Calculated properties

beta-Ga2O3 [C2/m], Ge on Ga's site next to interstitial O, charge +1, at a 6-fold site of Ga and a 3-fold site of O, C1 symmetry, atom: the defect's O, with 1 O and 1 Ge as neighbours by r2SCAN → bond angle O-O-Ge 111 degrees
α-quartz GeO2 [P3121], complex of Ge-site P and a Ge vacancy (PGe–VGe), charge -1, C1 symmetry, atom: the defect's O, with 1 O and 1 Ge as neighbours by r2SCAN (remark: further local modes may be missing) → bond angle O-O-Ge 109 degrees